Simulation summary

SeS (space group P3221) was studied in r²SCAN, where its high-frequency dielectric constant ε$_∞$ (r2SCAN) equals 6.74. Within r²SCAN, BiAsO$_3$ (space group Cc, monoclinic) is found to have a high-frequency dielectric constant ε$_∞$ (r2SCAN) of 4.74. AlScMg$_{12}$Li$_2$O$_{16}$ (space group P4/mmm, tetragonal) was studied in r²SCAN, where its high-frequency dielectric constant ε$_∞$ (r2SCAN) equals 3.09. Within r²SCAN, Be$_{25}$MgTe$_{26}$ (space group P3, trigonal) is found to have a high-frequency dielectric constant ε$_∞$ (r2SCAN) of 6.77. Within r²SCAN, SnAlBeP$_3$ (space group Imm2, orthorhombic) is found to have a high-frequency dielectric constant ε$_∞$ (r2SCAN) of 9.42. Within r²SCAN, ordered SrSnV$_2$W$_{0.5}$Mo$_{0.5}$O$_{11}$ (space group P1, triclinic) is found to have a high-frequency dielectric constant ε$_∞$ (r2SCAN) of 3.92. Within r²SCAN, Tl2Ba2Mg11Sb2F34 (space group P-1) is found to have a high-frequency dielectric constant ε$_∞$ (r2SCAN) of 2.35. Within r²SCAN, CuRbTeS$_3$ (space group Pmn2$_1$, orthorhombic) is found to have a high-frequency dielectric constant ε$_∞$ (r2SCAN) of 6.04. Within r²SCAN, BaTe$_2$O$_4$F$_2$·H$_2$O (space group C2/c, monoclinic) is found to have a high-frequency dielectric constant ε$_∞$ (r2SCAN) of 3.14. GaBF$_4$ (space group I$\bar{4}$2m, tetragonal) was studied in r²SCAN, where its high-frequency dielectric constant ε$_∞$ (r2SCAN) equals 2.29. Within r²SCAN, chalcopyrite cadmium germanium diphosphide is found to have a high-frequency dielectric constant ε$_∞$ (r2SCAN) of 10.81. Experimentally, it has an electronic permittivity of 9.85 (chalcopyrite). Within r²SCAN, KSrGeNbO$_6$ (space group F$\bar{4}$3m, cubic) is found to have a high-frequency dielectric constant ε$_∞$ (r2SCAN) of 4.55. Within r²SCAN, ZnAlON (space group Pmc21) is found to have a high-frequency dielectric constant ε$_∞$ (r2SCAN) of 4.17. NaGeB$_3$ (space group R$\bar{3}$m, rhombohedral) was studied in r²SCAN, where its high-frequency dielectric constant ε$_∞$ (r2SCAN) equals 7.13. Within r²SCAN, Zn2AuAlSe4 (space group I-42m) is found to have a high-frequency dielectric constant ε$_∞$ (r2SCAN) of 7.28. ordered NaSn$_{0.5}$Ge$_{0.5}$I$_{1.5}$Br$_{1.5}$ (space group P2$_1$/m, monoclinic) was studied in r²SCAN, where its high-frequency dielectric constant ε$_∞$ (r2SCAN) equals 4.44. Within r²SCAN, CaScB3O7 (space group P21) is found to have a high-frequency dielectric constant ε$_∞$ (r2SCAN) of 3.47. WSeS (space group P-6m2) was studied in r²SCAN, where its high-frequency dielectric constant ε$_∞$ (r2SCAN) equals 12.13. Within r²SCAN, Al$_2$Ge$_2$O$_7$ (space group P$\bar{1}$, triclinic) is found to have a high-frequency dielectric constant ε$_∞$ (r2SCAN) of 3.53. AlLaF$_6$ (space group R$\bar{3}$m, rhombohedral) was studied in r²SCAN, where its high-frequency dielectric constant ε$_∞$ (r2SCAN) equals 2.49. Within r²SCAN, SnIn$_3$MgP$_5$ (space group Cm, monoclinic) is found to have a high-frequency dielectric constant ε$_∞$ (r2SCAN) of 9.30. Within r²SCAN, inverse perovskite lithium strontium hydride (space group Pm$\bar{3}$m, cubic) is found to have a high-frequency dielectric constant ε$_∞$ (r2SCAN) of 4.29. Within r²SCAN, Ti$_4$BeZn$_3$Cs$_8$O$_{16}$ (space group Pm, monoclinic) is found to have a high-frequency dielectric constant ε$_∞$ (r2SCAN) of 3.13. Be$_3$TeSe$_2$ (space group Cc, monoclinic) was studied in r²SCAN, where its high-frequency dielectric constant ε$_∞$ (r2SCAN) equals 6.09. Within r²SCAN, ZnHgCuAgBr$_6$ (space group C2, monoclinic) is found to have a high-frequency dielectric constant ε$_∞$ (r2SCAN) of 4.22. Within r²SCAN, InAl4Sb5 (space group I-4) is found to have a high-frequency dielectric constant ε$_∞$ (r2SCAN) of 10.81. beryllium orthosilicate (space group I$\bar{4}$2m, tetragonal) was studied in r²SCAN, where its high-frequency dielectric constant ε$_∞$ (r2SCAN) equals 2.84. Within r²SCAN, ordered MgTe$_{0.5}$Se$_{0.5}$ (space group P6$_3$/mmc, hexagonal) is found to have a high-frequency dielectric constant ε$_∞$ (r2SCAN) of 6.72. Within r²SCAN, Mo$_2$Ga$_3$S$_7$ (space group P$\bar{6}$, hexagonal) is found to have a high-frequency dielectric constant ε$_∞$ (r2SCAN) of 7.95. In$_3$MgLiP$_4$ (space group I222, orthorhombic) was studied in r²SCAN, where its high-frequency dielectric constant ε$_∞$ (r2SCAN) equals 8.69. Within r²SCAN, Bi2Ti2O7 (space group Fd-3m) is found to have a high-frequency dielectric constant ε$_∞$ (r2SCAN) of 7.42. Within r²SCAN, GeSi2O6 (space group P32) is found to have a high-frequency dielectric constant ε$_∞$ (r2SCAN) of 2.55.